First-principles data

compound	symmetry	method	Reuss bulk modulus at room temperature from a machine-learning interatomic potential [GPa]
O24PtSn8Sr7	#99	a learned potential, Reuss's bound at 300 K, on a structure that the potential relaxed and DFT didn't	159.3
Co6Fe4MnSi	#71	a learned potential, Reuss's bound at 300 K, on a structure that the potential relaxed and DFT didn't	186.6